Computed values

Within PBEsol + non-self-consistent spin-orbit coupling on rescaled r2SCAN geometries, a free-standing 0.47 nm diameter [010] nanowire of RhSi (Pnma) (4 atoms per repeat, as Rh2Si2, 300 K, current along the wire) (remark: not checked against measurements; very sensitive to the Fermi level) is found to have a ballistic conductance of 1.88 G₀, a ballistic conductance per cross-sectional area of 0.831 ×10¹⁵ S/m², a ratio to the bulk's ballistic conductance per area of 2.22 and a ratio to the bulk's conductivity (at the same constant relaxation time) of 2.34.
Within DFT-r2SCAN, a freestanding [100]-oriented nanowire, 2.35 nm in diameter, of cubic aluminium (#225) (periodic cell of 109 atoms, current parallel to the wire, at 300 K) (remark: not checked against measurements; the k-mesh may miscount a channel) is found to have a ballistic conductance (Fermi level shifted by -0.2 eV) of 62.6 G₀, a ballistic conductance (Fermi level shifted by -0.1 eV) of 59.0 G₀, a ballistic conductance (Fermi level shifted by +0.1 eV) of 61.0 G₀ and a ballistic conductance (Fermi level shifted by +0.2 eV) of 57.0 G₀.
Within RPBE on rescaled r2SCAN geometries, a freestanding [110]-oriented nanowire, 0.49 nm in diameter, of cubic IrAl (#221) (6-atom Al<sub>3</sub>Ir<sub>3</sub> repeat unit, axial transport at 300 K) (remark: not checked against measurements; functionals differ widely on its moments; its moments gain little, and may vanish with more k-points; gapped, so only thermal carriers conduct and the value is very unsure) is found to have a ballistic conductance of 1.69 G₀, a ballistic conductance per cross-sectional area of 0.671 ×10¹⁵ S/m², a ratio to the bulk's ballistic conductance per area of 2.09 and a ratio to the bulk's conductivity (at the same constant relaxation time) of 0.983.
A freestanding [111]-oriented nanowire, 1.64 nm in diameter, of cubic molybdenum (#229) (periodic cell of 37 atoms, current parallel to the wire, at 300 K) was studied in PBEsol on rescaled r2SCAN geometries (remark: not checked against measurements; the k-mesh may miscount a channel), where its ballistic conductance (Fermi level shifted by -0.2 eV) equals 33.7 G₀, its ballistic conductance (Fermi level shifted by -0.1 eV) equals 36.3 G₀, its ballistic conductance (Fermi level shifted by +0.1 eV) equals 37.2 G₀ and its ballistic conductance (Fermi level shifted by +0.2 eV) equals 41.9 G₀.
Within RPBE on rescaled PBEsol geometries, a freestanding [110]-oriented nanowire, 0.74 nm in diameter, of cubic platinum (#225) (periodic cell of 8 atoms, current parallel to the wire, at 300 K) (remark: not checked against measurements; functionals differ widely on its moments) is found to have a ballistic conductance of 7.51 G₀, a ballistic conductance per cross-sectional area of 1.29 ×10¹⁵ S/m², a ratio to the bulk's ballistic conductance per area of 0.643, a ratio to the bulk's conductivity (at the same constant relaxation time) of 0.490 and a share of the ballistic conductance in the majority spin channel of 43 %.
A freestanding [0001]-oriented nanowire, 0.44 nm in diameter, of hexagonal tantalum(III) nitride (#187) (4-atom Ta<sub>2</sub>N<sub>2</sub> repeat unit, axial transport at 300 K) was studied in RPBE on rescaled r2SCAN geometries (remark: not checked against measurements), where its ballistic conductance (Fermi level shifted by -0.2 eV) equals 1.70 G₀, its ballistic conductance (Fermi level shifted by -0.1 eV) equals 1.70 G₀, its ballistic conductance (Fermi level shifted by +0.1 eV) equals 1.87 G₀ and its ballistic conductance (Fermi level shifted by +0.2 eV) equals 1.69 G₀.
Within DFT-r2SCAN, a free-standing 0.43 nm diameter [100] nanowire of NiSi2 (Fm-3m) (6 atoms per repeat, as Ni2Si4, 300 K, current along the wire) (remark: not checked against measurements; partly reconstructed from the ideal cut; gapped, so only thermal carriers conduct and the value is very unsure) is found to have a ballistic conductance of 0.0708 G₀, a ballistic conductance per cross-sectional area of 0.0379 ×10¹⁵ S/m², a ratio to the bulk's ballistic conductance per area of 0.0725 and a ratio to the bulk's conductivity (at the same constant relaxation time) of 0.0221.
Within PBEsol on rescaled r2SCAN geometries, a freestanding [111]-oriented nanowire, 0.44 nm in diameter, of cubic rhodium aluminide (#221) (6-atom Al<sub>3</sub>Rh<sub>3</sub> repeat unit, axial transport at 300 K) (remark: not checked against measurements; its moments gain little, and may vanish with more k-points) is found to have a ballistic conductance (Fermi level shifted by -0.2 eV) of 1.39 G₀, a ballistic conductance (Fermi level shifted by -0.1 eV) of 1.73 G₀, a ballistic conductance (Fermi level shifted by +0.1 eV) of 2.08 G₀ and a ballistic conductance (Fermi level shifted by +0.2 eV) of 2.00 G₀.
A freestanding [100]-oriented nanowire, 0.48 nm in diameter, of cubic ruthenium monoaluminide (#221) (4-atom Al<sub>2</sub>Ru<sub>2</sub> repeat unit, axial transport at 300 K) was studied in DFT-r2SCAN (remark: not checked against measurements; a lower magnetic state may have been missed), where its ballistic conductance equals 3.91 G₀, its ballistic conductance per cross-sectional area equals 1.70 ×10¹⁵ S/m², its ratio to the bulk's ballistic conductance per area equals 1.34 and its ratio to the bulk's conductivity (at the same constant relaxation time) equals 1.13.
A freestanding [100]-oriented nanowire, 0.79 nm in diameter, of cubic columbium (#229) (periodic cell of 9 atoms, current parallel to the wire, at 300 K) was studied in DFT-r2SCAN (remark: not checked against measurements; magnetic here, unlike the bulk, perhaps spuriously; functionals differ widely on its moments; another spin state competes; the k-mesh may miscount a channel), where its ballistic conductance (Fermi level shifted by -0.2 eV) equals 8.59 G₀, its ballistic conductance (Fermi level shifted by -0.1 eV) equals 8.67 G₀, its ballistic conductance (Fermi level shifted by +0.1 eV) equals 10.3 G₀ and its ballistic conductance (Fermi level shifted by +0.2 eV) equals 13.4 G₀.
A freestanding [100]-oriented nanowire, 0.75 nm in diameter, of orthorhombic titanium disilicide (#70) (crystal axes a, b, c in increasing length, each repeating unit containing 15 atoms as Ti<sub>5</sub>Si<sub>10</sub>, conduction along the wire length at 300 K) was studied in PBEsol on rescaled r2SCAN geometries (remark: not checked against measurements; partly reconstructed from the ideal cut), where its ballistic conductance equals 1.94 G₀, its ballistic conductance per cross-sectional area equals 0.345 ×10¹⁵ S/m², its ratio to the bulk's ballistic conductance per area equals 0.513 and its ratio to the bulk's conductivity (at the same constant relaxation time) equals 0.234.
A freestanding [100]-oriented nanowire, 1.19 nm in diameter, of orthorhombic nickel monosilicide (#62) (48-atom Ni<sub>24</sub>Si<sub>24</sub> repeat unit, axial transport at 300 K) was studied in PBEsol on rescaled r2SCAN geometries (remark: not checked against measurements), where its ballistic conductance (Fermi level shifted by -0.2 eV) equals 4.23 G₀, its ballistic conductance (Fermi level shifted by -0.1 eV) equals 4.73 G₀, its ballistic conductance (Fermi level shifted by +0.1 eV) equals 4.13 G₀ and its ballistic conductance (Fermi level shifted by +0.2 eV) equals 5.17 G₀.